crystal	system	theory	remark	initial-state O 1s binding-energy shift (relative to its element's mean in the defect-free film) [eV]	initial-state O 1s binding-energy shift (relative to the same atom without the defect) [eV]
amorphous InGaZnO₄ with a low mass density of 5.53 g cm⁻³	O atom (bonded to 3 In and 1 Zn; 2.91 Å from the defect) at an O vacancy holding one H (charge -1; as H on metal; the missing O was bonded to 3 In and 1 Ga; nearest metals Zn at 1.4 Å, In at 1.8 Å, In at 2.3 Å, Ga at 3.0 Å and Ga at 3.5 Å)	r2SCAN	not checked against measurements; a learned potential made the glass; metals trap two of the electrons, and in HSE06 such forms are almost never as stable as charge +1; includes a lasting rearrangement of the glass; without the cell's charged background, about 0.2 eV higher per unit of positive charge; with the core hole its sign may differ	0.23	0.26